| Formula | System | Theory | Remark | Result |
|---|---|---|---|---|
| a Ga dangling bond (backed by three N) near the interface of Si3N4 on the polar faces of GaN | 0.6 Å into the GaN from interface 1, the Ga face, (0001), of GaN against Si3N4, Fermi level at the VBM of GaN, against H2 molecules | r2SCAN meta-GGA | one site in one model; not checked against measurements | formation energy of the defect in charge state +1 relative to the same site passivated by hydrogen -0.76 eV; formation energy of the defect in charge state 0 relative to the same site passivated by hydrogen 1.20 eV |
| a Si dangling bond (backed by two Si and one O) near the interface of La-doped HfO2/SiO2 on Si(001) | 0.5 Å into the Si from interface 1, the upper (001) face of Si against SiO2, Fermi level at the VBM of Si, against H2 molecules | HSE06 hybrid DFT | one site in one model; not checked against measurements | formation energy of the defect in charge state +1 relative to the same site passivated by hydrogen 1.16 eV; formation energy of the defect in charge state 0 relative to the same site passivated by hydrogen 1.37 eV; formation energy of the defect in charge state -1 relative to the same site passivated by hydrogen 2.49 eV |
| SiO2 on Si0.75Ge0.25(001) strained to Si | Si dangling bond (backed by two Si and one Ge, a model of the Pb1 centre) near the interface, 1.0 Å into the Si0.75Ge0.25 from interface 1, Fermi level at the VBM of Si0.75Ge0.25, against H2 molecules | HSE06 hybrid DFT | one site in one model; not checked against measurements | formation energy of the defect in charge state +1 relative to the same site passivated by hydrogen 1.18 eV; formation energy of the defect in charge state 0 relative to the same site passivated by hydrogen 1.06 eV; formation energy of the defect in charge state -1 relative to the same site passivated by hydrogen 1.84 eV |
| near-interface O dangling bond back-bonded to two Al for amorphous Al2O3 on monolayer WSe2 | 1.3 Å into the amorphous Al2O3 from interface 1, Fermi level at the VBM of monolayer WSe2, against H2 molecules | HISS | one site in one model; not checked against measurements | formation energy of the defect in charge state -1 relative to the same site passivated by hydrogen 1.95 eV |
| Ge_2Si≡Ge• defect near the interface of SiO2 on unstrained Si0.25Ge0.75(001) | 0.5 Å into the Si0.25Ge0.75 from interface 2, Fermi level at the VBM of Si0.25Ge0.75, against H2 molecules | HISS | one site in one model; not checked against measurements | formation energy of the defect in charge state +1 relative to the same site passivated by hydrogen 1.32 eV; formation energy of the defect in charge state 0 relative to the same site passivated by hydrogen 1.00 eV; formation energy of the defect in charge state -1 relative to the same site passivated by hydrogen 1.63 eV |
| N-Ga3 dangling bond near the polar GaN/SiO2 interfaces | 1.1 Å into the GaN from interface 2, the N face, (000-1), of GaN against SiO2, Fermi level at the VBM of GaN, against H2 molecules | r2SCAN meta-GGA | one site in one model; not checked against measurements | formation energy of the defect in charge state 0 relative to the same site passivated by hydrogen 2.58 eV; formation energy of the defect in charge state -1 relative to the same site passivated by hydrogen 3.78 eV |
| Si_2O≡Si dangling bond near the interface in Si(001)/SiO2/ZrO2 | 0.5 Å into the Si from interface 4, the lower (001) face of Si against SiO2, Fermi level at the VBM of Si, against H2 molecules | HISS | one site in one model; not checked against measurements | formation energy of the defect in charge state +1 relative to the same site passivated by hydrogen 1.07 eV; formation energy of the defect in charge state 0 relative to the same site passivated by hydrogen 1.44 eV; formation energy of the defect in charge state -1 relative to the same site passivated by hydrogen 2.89 eV |
| an N dangling bond (backed by two Ga and one Al) near the interface of Si3N4 on the polar faces of Al0.25Ga0.75N | 1.1 Å into the Al0.25Ga0.75N from interface 2, the N face, (000-1), of Al0.25Ga0.75N against Si3N4, Fermi level at the VBM of Al0.25Ga0.75N, against H2 molecules | HSE06 hybrid DFT | one site in one model; not checked against measurements | formation energy of the defect in charge state 0 relative to the same site passivated by hydrogen 2.61 eV; formation energy of the defect in charge state -1 relative to the same site passivated by hydrogen 4.13 eV |
| nitrided SiO2 layer on Si(001) | Si dangling bond (backed by three Si, a model of the Pb1 centre) near the interface, 0.6 Å into the Si from interface 2, Fermi level at the VBM of Si, against H2 molecules | HISS | one site in one model; not checked against measurements | formation energy of the defect in charge state +1 relative to the same site passivated by hydrogen 1.32 eV; formation energy of the defect in charge state 0 relative to the same site passivated by hydrogen 1.30 eV; formation energy of the defect in charge state -1 relative to the same site passivated by hydrogen 2.53 eV |
| a C dangling bond (backed by three Si) near the interface of SiO2 on the polar faces of 4H-SiC (model 2) | 1.0 Å into the 4H-SiC from interface 2, the C face, (000-1), of 4H-SiC against SiO2, Fermi level at the VBM of 4H-SiC, against H2 molecules | HSE06 hybrid DFT | one site in one model; not checked against measurements | formation energy of the defect in charge state +1 relative to the same site passivated by hydrogen 2.37 eV; formation energy of the defect in charge state 0 relative to the same site passivated by hydrogen 2.10 eV; formation energy of the defect in charge state -1 relative to the same site passivated by hydrogen 3.69 eV |